revTPSS run on intermetallic Cr12PdRh3 (Fm-3, cubic) finished: DOS within ~0.4 eV of E_F = 1.375 states/eV per atom
DFT (r2SCAN) run on Mn2Co3Al (Cmmm) finished: atomic volume = 11.4 Å³/atom
hybrid DFT (HSE06) run on AsPd2Te (P21/c, monoclinic), (010) surface plane, film thickness 6.4 Å finished: DOS within ~0.2 eV of E_F = 0.408 states/eV per atom
hybrid DFT (HSE06) run on intermetallic Co2Ga3 (P-3m1, trigonal), neutral Co self-interstitial, 30-atom supercell finished: DOS within ~0.4 eV of E_F = 0.439 states/eV per atom
r2SCAN-L run on AsBaGePd2 (I4/mmm, tetragonal), neutral Pd vacancy (5-fold site), 30-atom supercell finished: DOS within ~0.4 eV of E_F = 0.439 states/eV per atom
hybrid DFT (HSE06) run on bismuth tantalum niobium oxide Bi2TaNbO8 (P2, monoclinic) finished: strong optical absorption onset E_onset at 10 μm⁻¹ = 4.162 eV, reflectivity at 589 nm = 17.61 %, 589 nm refractive index = 2.446, extinction coefficient at 589 nm = 0.000, 193 nm refractive index = 2.665, extinction coefficient at 193 nm = 1.482
DFT (r2SCAN) run on intermetallic Zr3NbBi, (001)-cut slab, ≈11-Å-thick layer with the outermost Bi substituted by As, indices in the ordered crystal's lattice basis finished: electron work function = 3.77 eV
SevenNet-l3i5+D3(BJ) (machine-learned potential) run on hafnium tin sulfide HfSnS4 (C2/m, monoclinic), S-site As (next to 2 Hf and 1 Sn), 1 out of 24 finished: energy of substitution = 2.08 eV
r2SCAN+D3(BJ) run on ruthenium indium bismuth oxide RuIn2BiO8 (Cmmm, orthorhombic), neutral Ru-on-In antisite defect, 24-atom supercell (remark: doubtful: the cells may be in different spin or electronic states, so their differences needn't come from the stated change) finished: net spin magnetization integrated over the cell = 6.973 μB, largest atomic spin magnetic moment = 1.642 μB
DFT-PBEsol run on Br6CaInPbTl (R3, rhombohedral) finished: elastic stiffness constant C44 = 7.57 GPa, highest Γ-point phonon frequency of the simulation cell = 179.9 cm^-1, energy of mixing ΔE_mix (reference states: CaIn2PbBr6 and CaTl2PbBr6, both in space group R3) = -0.281 meV atom⁻¹, Poisson's ratio ν_H in the Hill approximation = 0.388, longitudinal sound velocity v_l (polycrystalline) = 2.403 km/s, transverse sound velocity v_t of the polycrystalline aggregate = 1.027 km/s
DFT (LDA) run on barium zirconium nitride BaZrN2 (P4/nmm, tetragonal), (100) surface plane, film thickness 8.3 Å (remark: doubtful: it includes the strain energy of another functional's geometry) finished: γ_surf = 1.10 J m-2
DFT (r2SCAN) run on intermetallic MgScZr (P4/nmm, tetragonal) finished: DOS within ~0.2 eV of E_F = 0.802 states/eV per atom
HISS run on intermetallic CrPd4 (I4/m, tetragonal), (110) surface plane, film thickness 8.6 Å (remark: not the ground state) finished: electron work function = 4.88 eV
DFT (r2SCAN) run on intermetallic Pt2Cu13 (P-1, triclinic), (001) surface plane, film thickness 10.9 Å finished: electron work function = 4.67 eV
HISS run on intermetallic Sc3CuAl2 (P4/mmm, tetragonal), (101) surface plane, film thickness 12.3 Å finished: electron work function = 3.56 eV
OFR2 run on intermetallic Ta2W3Mo2 (C2/m, monoclinic) finished: DOS within ~0.4 eV of E_F = 0.546 states/eV per atom
r2SCAN+D3(BJ) run on ZrPtSe4 (C2/m), neutral Pt interstitial, 36-atom cell finished: largest displacement of a host atom = 0.267 Å
hybrid DFT (HSE06) run on intermetallic ZrV4Ru5 (P4/mmm, tetragonal), neutral Zr vacancy, 40-atom supercell finished: DOS within ~0.4 eV of E_F = 0.878 states/eV per atom
DFT-PBEsol run on Hf3TaRu2 (P4/mmm), neutral Hf vacancy (8-fold site), 24-atom cell finished: mean outward relaxation of the nearest neighbours around the defect = 0.024 Å, largest displacement of a host atom = 0.170 Å
PBEsol+DMFT run on CaV2O6 (C2/m), C substituting for O (site 3 of 3), 1 in 18 finished: long-time d-shell moment in the paramagnet (maximum over sites) = 0.320 μB, max. d-shell μ_inst = 1.533 μB
hybrid DFT (HSE06) run on hafnium zirconium titanium oxide Hf2ZrTiO8 (P-42m, tetragonal), Ti-site vanadium, 1 out of 4 finished: a = 5.053 Å, lattice constant c = 5.039 Å, average distance from the dopant site to its 4 nearest neighbors = 1.820 Å, relative change in mean atomic volume = -0.095 %
r2SCAN+SOC run on Sc2Hf2N3 (C2/m) (remark: doubtful: it includes the strain energy of another functional's geometry) finished: E_f = -1.80 eV per atom
DFT-PBEsol run on intermetallic Co3Zn (P4/mmm, tetragonal), (110) surface plane, film thickness 7.1 Å finished: net magnetization = 1.17 Bohr magnetons per atom
DFT (r2SCAN) run on cobalt nickel silicide CoNi3Si4 (Pmc21, orthorhombic), (010) surface plane, film thickness 11.3 Å finished: DOS within ~0.2 eV of E_F = 0.351 states/eV per atom